Sr2Pd6ZnB (R-3m) by r2SCAN (remark: metallic, and in good metals electrons carry most of the heat) -> Pugh's ratio B/G 2.63, longitudinal speed of sound 4.30 km s⁻¹, transverse wave speed c_T 2.16 km s⁻¹, average sound velocity 2.43 km s⁻¹, Debye temperature 273 K, minimum lattice thermal conductivity κ_min 0.69 W/(m K)
MgNbIrCu (F-43m), 193Ir Mössbauer spectrum by r2SCAN -> iridium isomer shift referenced to metallic iridium 1.84 mm/s, quadrupole splitting (QS) at the Ir site 0.00 mm/s
hcp Ni (P63/mmc) by r2SCAN -> unscreened plasma energy of the conduction electrons 7.16 eV, lowest principal unscreened plasma frequency 6.82 eV, localised surface plasmon Q factor (−ε_1/ε_2) for 633 nm light 0.83, α_s (opaque sample) 27 %, T_lum (film thickness 10 nm) 21 %, spectral width of the hyperbolic regime 0.00 eV; vs experiment: Ni (Fm-3m): plasma energy 4.9 eV
VCrPt₂ (Cmmm) by r2SCAN -> average QTAIM atomic volume of V 9.9 Å^3, average QTAIM atomic volume of Cr 10.2 Å^3, average QTAIM atomic volume of Pt 18.6 Å^3
CoF2·2H2O (P-1) by r²SCAN+U+rVV10 -> Néel temperature 12 K, magnetic transition temperature (MFA) 19 K, Weiss temperature 7.5 K, magnon band width 5.6 meV, maximum magnon velocity 0.84 km s⁻¹, min. magnon speed 0.39 km s⁻¹
Sc₄Ir₃Ga (P4/mmm) by r2SCAN -> net spin magnetisation including spin-orbit coupling 0.21 μB per formula unit
Gd₂TiO₅ (P2₁/c) by r2SCAN -> elastic stiffness constant C46 2.3 GPa
Y4Ru2Au (R-3m) by r2SCAN -> DOS at the Fermi level 0.50 per eV per atom
SrY₃(BO₃)₄ (R32) by r2SCAN -> log-log slope of magnetic moment versus volume 0.16, bulk modulus B 110 GPa
Mg4PdAg2 (R-3m) by r2SCAN -> spectral width of the hyperbolic regime 0.00 eV, mean interband ε″ (800–2500 nm) 40
Rb2UPuSe6 (Fm-3m) by r²SCAN+rVV10 -> principal component of the electric field gradient at the rubidium site 0.19 ×10²¹ V/m², Rb quadrupolar asymmetry parameter η_Q 0.00, magnitude of e²qQ/h at the Rb site 0.612 MHz, maximum rubidium nuclear quadrupole resonance (NQR) frequency 0.306 MHz, principal component of the electric field gradient at the selenium site -2.96 ×10²¹ V/m², Se quadrupolar asymmetry parameter η_Q 0.74
Mg6ZnGa2 (C2/m) by r2SCAN -> shortest Mg–Zn bond length 2.83 Å, shortest Mg–Ga bond length 2.92 Å